Calculated properties

r²SCAN gives Y2RuGa2 in No. 12 a C44 of 50.7 GPa, a C55 of 34.6 GPa, a C66 of 44.5 GPa, a C15 of -11.9 GPa, a C25 of 10.6 GPa and a C35 of -1.8 GPa.

r²SCAN gives La2InGaO6 in No. 14 a C11 of 278 GPa, a C12 of 130 GPa, a C13 of 131 GPa, a C22 of 234 GPa, a C23 of 119 GPa and a C33 of 255 GPa.

r²SCAN predicts that walstromite (BaCa2Si3O9) has a C24 of -4.4 GPa, a C25 of 5.8 GPa, a C26 of 2.0 GPa, a C34 of -5.0 GPa, a C35 of -4.3 GPa and a C36 of 1.5 GPa.

r²SCAN predicts that La2PdSn in No. 38 has a C44 of 14.7 GPa, a C55 of 26.7 GPa and a C66 of 34.6 GPa.

r²SCAN predicts that MoRu2 in No. 12 has a C44 of 134 GPa, a C55 of 152 GPa, a C66 of 129 GPa, a C15 of 0.6 GPa, a C25 of 23.8 GPa and a C35 of -3.9 GPa.

r²SCAN predicts that AgBi(CO3)2 in No. 15 (remark: elastically unstable) has a C11 of 103 GPa, a C12 of 52.3 GPa, a C13 of 48.1 GPa, a C22 of 45.2 GPa, a C23 of 33.4 GPa and a C33 of 128 GPa.

r2SCAN+rVV10 gives La6CTe5 in No. 12 a C44 of 45.7 GPa, a C55 of 47.1 GPa, a C66 of 31.8 GPa, a C15 of -18.5 GPa, a C25 of 19.8 GPa and a C35 of 1.9 GPa.

r2SCAN+rVV10 gives C26H36N2O2 in No. 2 a C44 of 10.3 GPa, a C55 of 8.8 GPa, a C66 of 5.1 GPa, a C14 of -2.6 GPa, a C15 of -0.6 GPa and a C16 of -1.8 GPa.